Calculated properties

TMA adsorbed on Si(100)-(2×1) with one H on each dimer atom, undissociated, 0.85 molecules/nm²
functional: r2SCAN+rVV10
remark: not checked against measurements
adsorption energy relative to ½ Al2Me6: 0.05 eV

one CO2 molecule on free-standing monolayer h-BN with a triangular nine-atom hole (six B and three N) whose 9 rim atoms each carry one H
functional: HSE06-D3(BJ) on r2SCAN+rVV10 geometries
remark: r2SCAN+rVV10 missed its lab check on the few such cases measured
physical adsorption energy (negative = energetically favorable): -0.270 eV

AlCl3 adsorbed on hydroxylated m-HfO2(-111), 2.3 terminal + 2.3 bridging OH nm⁻², undissociated, 0.76 molecules/nm²
functional: HSE06-D3//r2SCAN+rVV10
remark: not checked against measurements
binding energy relative to ½ Al2Cl6 (negative = more stable than ½ Al2Cl6): -2.95 eV

AlCl3 adsorbed on chlorinated α-Al2O3(0001), with 5.1 terminal Cl and 5.1 bridging OH per nm², undissociated, 0.73 molecules/nm²
functional: ωB97M-V//r2SCAN+rVV10
remark: not checked against measurements
binding energy relative to ½ Al2Cl6 (negative = more stable than ½ Al2Cl6): -0.09 eV

AlCl3 adsorbed on amorphous SiO2 with 2.1 OSiMe3 and 2.1 OH per nm², coverage 0.69 per nm², intact
functional: r2SCAN+rVV10
remark: not checked against measurements; distant slab atoms move, so it may depend on the cell's size; one small patch, and a learned potential made the glass; the surface is metastable, as it has a lower form
binding energy relative to ½ Al2Cl6 (negative = more stable than ½ Al2Cl6): -1.04 eV

clean GaAs(001)-c(4×4)β, reaction GaCH3(g) → GaCH3* (adsorption of a growth species), 1.28 nm² cell
functional: RPBE//r2SCAN+rVV10
remark: not checked against measurements; includes a rearrangement of the surface
adsorption energy E(surface + adsorbate) − E(surface) − E(free adsorbate): -1.11 eV

clean AlN (10-10) facet, reaction GaCl(g) → GaCl* (adsorption of a growth species), 1.23 nm² surface cell
functional: r2SCAN+rVV10
remark: not checked against measurements
adsorption energy E(surface + adsorbate) − E(surface) − E(free adsorbate): -2.74 eV

dimethylaluminum chloride on clean GaSb(110), undissociated, 0.63 molecules/nm²
functional: ωB97M-V//r2SCAN+rVV10
remark: the same calculation in r2SCAN+rVV10 missed its lab check
binding energy relative to ½ (Me2AlCl)2 in the gas phase (negative = more stable than the free molecule): -0.75 eV

H(ads) on the Ru (0001) facet, H areal density 1.7 nm⁻², minimum-energy site
functional: r2SCAN+rVV10 on rescaled rev-vdW-DF2 geometries
remark: the same calculation in rev-vdW-DF2 missed its lab check on pure metals
ΔE_H = E(H*) − E(*) − ½ E(H2, gas): -0.69 eV

atomic Cl on the stepped Ir(211) surface, 1.4 Cl atoms/nm², most stable site
functional: rev-vdW-DF2
remark: this method missed its lab check on pure metals
adsorption energy (Cl taken from gaseous HCl minus ½ H2, negative if exothermic): -1.70 eV

clean mixed-dimer InP(001)-(2×4) surface, reaction InCH3(g) → InCH3* (adsorption of a growth species), 2.77 nm² surface cell
functional: r2SCAN+rVV10
remark: not checked against measurements; includes a rearrangement of the surface
adsorption energy E(surface + adsorbate) − E(surface) − E(free adsorbate): -1.65 eV

N(ads) on the Rh (111) facet, N areal density 1.8 nm⁻², minimum-energy site
functional: rev-vdW-DF2
remark: this method missed its lab check on pure metals
N adsorbate formation energy relative to NH3(g) less 3/2 H2(g) (negative means exothermic): 0.33 eV

one H2O molecule on free-standing graphene with a six-atom hole (one ring) whose 6 rim atoms are replaced by N
functional: HSE06-D3(BJ) on r2SCAN+rVV10 geometries
remark: r2SCAN+rVV10 missed its lab check on the few such cases measured
physical adsorption energy (negative = energetically favorable): -0.530 eV

atomic Cl on the Al-terminated θ-CuAl2(001) surface, 1.4 Cl atoms/nm², most stable site
functional: rev-vdW-DF2
remark: this method missed its lab check on pure metals
adsorption energy (Cl taken from gaseous HCl minus ½ H2, negative if exothermic): -1.58 eV

AlMe2Cl adsorbed on Ge(100)-(2×1), with one Cl on each dimer atom, coverage 0.78 per nm², intact
functional: HSE06-D3//r2SCAN+rVV10
remark: not checked against measurements; at best metastable, as a reacted form is lower in r2SCAN+rVV10
binding energy relative to ½ (Me2AlCl)2 in the gas phase (negative = more stable than the free molecule): 0.02 eV

AlCl3 on the 0.5 ML threefold-O (2×1) precovered W(110) surface, undissociated, 0.88 molecules/nm²
functional: r2SCAN+rVV10
remark: not checked against measurements; at best metastable, as a reacted form is lower in r2SCAN+rVV10
binding energy relative to ½ Al2Cl6 (negative = more stable than ½ Al2Cl6): -1.24 eV